With r2SCAN, we obtain for Cu2O(AsO4) [Pnnm] a plasma frequency of 0.98 eV, a rms Fermi velocity of 1.17 ×10⁵ m/s, a resistivity times mean free path of 63.6 ×10⁻¹⁶ Ω m², a lowest plasma frequency of 0.74 eV, a highest plasma frequency of 1.23 eV and a resistivity times mean free path along best axis of 40.4 ×10⁻¹⁶ Ω m².
Calculations on Ti2TaSe6 [C2/m] with r2SCAN+rVV10 yield a formation energy of -1.17 eV per atom.